Simulation summary

crystal, space group, functional, intrinsic a-axis conductivity per unit relaxation time (σ_a/τ) at T = 900 K [×10¹⁸ per Ω m s], "σ_b/τ (undoped, 900 K) [×10¹⁸ per Ω m s]", undoped electrical conductivity over relaxation time along the c axis at 900 K [×10¹⁸ per Ω m s]
KP, "P212121, #19", HSE06 with spin–orbit coupling, 0.00023, 2.9e-05, 6.5e-05